First-principles data

According to vdW-DF3-opt1, Zr2MoPd in P4/mmm, #123 has a calculated Eg of 0.00 eV.

At the LDA level, PdAu in R-3m, #166 shows a density of states within about 0.2 eV of the Fermi energy of 0.721 states/eV per atom, a mean Fermi velocity ⟨vF⟩ of 4.714 10⁵ m/s, a direction-averaged Drude plasma frequency of 5.975 eV, a ħω_p,ab of 6.070 eV, an unscreened plasma frequency along c of 5.780 eV and a mean ρ0 × λ over crystal directions of 9.125 10⁻¹⁶ Ω m².

At the PET-OMAD-S (machine-learned potential) level, Zr4CuGa in I422, #97 shows a VRH shear modulus G of 30.36 GPa, a polycrystalline Young's modulus (Hill) of 82.73 GPa, a single-crystal elastic constant C11 of 148.7 GPa, a single-crystal elastic constant C12 of 67.42 GPa, a single-crystal elastic constant C13 of 83.45 GPa and a single-crystal elastic constant C33 of 137.6 GPa.

At the HSE06 level, CaHgF4 in P4/mmm, #123 (remark: doubtful: it includes the strain energy of another functional's geometry) shows an enthalpy of mixing ΔH_mix from the Fm-3m end members CaF2 and HgF2 of 0.810 meV/atom.

According to r2SCAN, Sr2AgIn3 in Cm, #8 has a dimensionless electron–phonon coupling λel-ph of 0.419 and an electronic MFP λe (T = 300 K) of 6.675 nm.

At the HSE06 level, GaGeO3 in P-31m (on the lattice of GaSiO3) shows a calculated lowest direct bandgap of 5.188 eV.

According to r²SCAN+rVV10, Ge3Si7 in Imm2, #44 (uniaxially strained by -0.5% along [010]) has a calculated Eg of 0.57 eV. Measurements on Si0.7Ge0.3 (alloy, amorphous) find an optical gap of 1.55 eV (film, hydrogenated (a-Si1-xGex:H), glow discharge).

According to PET-OMAD-S (machine-learned potential), GaAl5N4P2 in P3m1, #156 has a cell volume per atom of 13.3 Å³ per atom.

According to PET-OMat-S (machine-learned potential), Cd2Ge2AsP3 in C2, #5 ([100] axis strained by +2%, remaining dimensions unchanged) has a lowest optical-branch frequency at the BZ center (negative for an imaginary mode) of 57.27 cm-1.

According to evGW0@r²SCAN, HfPbGe2O8 in Pmmm, #47 (lattice parameters set to HfSnGe2O8 values) has a calculated Eg of 2.51 eV.

At the PET-OMAD-S (machine-learned potential) level, Ga2AlNP2 in I-4m2, #119 (-2.4% (001) biaxial strain) shows a cell volume per atom of 16.5 Å³ per atom.

At the HSE06 level, Y3Ru2In in P4/mmm (+2% biaxial strain in the (110) plane) shows a lowest optical-branch frequency at the BZ center (negative for an imaginary mode) of 62.54 cm-1.